Crystal & Case & Method & Remark & Result \\
\hline
α-cristobalite SiO2(101) surface with 4.9 single silanol groups/nm² & reaction Y-O-H* + Sn(NMe2)4 → Y-O-Sn(NMe2)3* + HNMe2 (next cycle's ligand exchange; following O-H* + YCp3 → O-Y(C5H5)2* + CpH and then O-Y(C5H5)2* + H2O → O-Y(C5H5)(OH)* + CpH and then O-Y(C5H5)(OH)* + H2O → O-Y(OH)2* + CpH; the grafted Y is bonded to three O and one OH of the surface), lateral cell size 1.63 nm² & HSE06-D3(BJ)//r2SCAN+rVV10 & not checked against measurements; a surface group had already gained or lost an atom, unlike in the equation; the starting fragment isn't quite the equation's & adsorption energy before reaction (negative if bound) -1.72 eV; reaction energy (from the separated reactants to the separated products) -1.51 eV; reaction energy (from the separated reactants to the adsorbed products, before desorption) -2.49 eV; desorption energy of the gaseous product 0.98 eV \\
H-terminated Ge(001)-(2×1) except at the reaction site & reaction Si(SiH3)4(g) → Si(SiH3)3* + SiH3* (dissociative adsorption) at the two atoms of one dimer (bare Ge and bare Ge), lateral cell area of 2.56 nm² & RPBE//r2SCAN+rVV10 & not checked against measurements & adsorption energy before reaction (negative if bound) 0.25 eV; reaction energy (from the separated reactants to the product) -0.55 eV \\
Si(111) with a full layer of Cl, one on each top Si atom & etch step F(g) → F (on the site's own Si), with none of the surface's bonds parted (the first reaction of F• near the Si-Si back bond of (*Si)3SiCl), A = 1.15 nm² per surface cell & RPBE//r2SCAN+rVV10 & not checked against measurements; the gas has taken charge in one state, which semilocal DFT tends to put too low & adsorption energy before reaction (negative if bound) -0.54 eV \\